First-principles data

Mo10B4AsP (I422), under uniaxial strain of +2% in the [100] direction / DFT (PBEsol) / calculated band gap Eg 0.00 eV
C2I4O2Pt2 (C2/c), +0.8% (010) biaxial strain / HSE06+D3(BJ) / calculated band gap Eg 2.55 eV